Calculated properties

formula; space group; case; method; result; experiment
RuSn; P2_13; elements: metals; r2SCAN; energy of the cheapest swap of two unlike atoms 2.73 eV; -
CsTh2As2P; P-3m1; -; r2SCAN; net moment 0.00 μB per atom; -
MgSc8(SH)6Se2S8; C2; -; HSE06; "calculated least direct gap 2.50 eV; calculated band gap with spin-orbit coupling 2.47 eV"; -
AgIn5V6O24; P-1; -; r2SCAN+U; "shear modulus 42 GPa; Young's modulus 108 GPa"; -
CaGeO3; C2/c; -; r2SCAN; "density 3.98 g/cm³; energy above competing phases 14 meV/atom; cohesive energy 5.42 eV/atom"; CaGeO3 (perovskite, Pnma): density 5.17 g/cm³
Hf4N3Sn2; P-6m2; -; r2SCAN; "shear modulus 84 GPa; Young's modulus 213 GPa"; -
Cu3Al; Pmmn; -; r2SCAN; "density 7.50 g/cm³; energy above competing phases -2 meV/atom; cohesive energy 4.02 eV/atom; states at Fermi level 0.32 per eV per atom"; -
CoMn2SnTi4; R-3m; -; r2SCAN; energy of formation -0.21 eV per atom; -